Computed values

| crystal | case | theory | remark | result |
|---|---|---|---|---|
| P42/nmc tetragonal Hf₀.₅Zr₀.₅O₂, Er on 6.25% of cation sites, compensating O vacancies on 1.56% of O sites | lattice-matched to the polar phase's (111) plane under +2% biaxial strain, own minimum-energy orientation, cation disorder from a single Hf₁₅Zr₁₅Er₂O₆₃ SQS | r2SCAN+rVV10 | not checked against measurements; the tetragonal cell is distorted, and is tetragonal only on average | short lattice constant of the pseudocubic cell 5.105 Å; intermediate pseudo-cubic cell parameter 5.126 Å; longest cell edge in the pseudocubic setting 5.224 Å |
| the gas-phase reaction Zr(CH3O)(MeCp)2(CH3) → Zr(HCHO)(MeCp)2 + CH4 | - | r2SCAN-D4//PBE0-D3(BJ) | the same calculation in ωB97M-V missed its lab check on main-group barriers | activation enthalpy at 298 K (one step) 122.1 kJ mol⁻¹ |
| an isolated pair of neutral Mo and Pb atoms | lowest electronic state found, relative to the separate atoms | scalar-relativistic ωB97M-V | not checked against measurements; lacks spin-orbit coupling, which matters here | interaction energy at a separation of 1.8 Å 10.66 eV; interaction energy at a separation of 2 Å 3.642 eV; interaction energy at a separation of 2.2 Å 0.660 eV; interaction energy at a separation of 2.4 Å -0.527 eV; interaction energy at a separation of 2.6 Å -1.138 eV |
| low-density amorphous InGaZnO₄ (5.53 g/cm³) | O atom (bonded to 1 In, 1 Ga and 1 Zn; to 1 In, 1 Ga and 2 Zn without the defect; 2.59 Å from the defect) at an O vacancy (charge +2; the missing O was bonded to 3 In and 1 Zn; nearest metals In at 2.2 Å, In at 2.4 Å, In at 2.8 Å, In at 3.3 Å and Zn at 3.5 Å) | LAK on r2SCAN geometries | such values missed their lab check; a learned potential made the glass; includes a lasting rearrangement of the glass | ¹⁷O quadrupole coupling constant (C_Q) 4.19 MHz |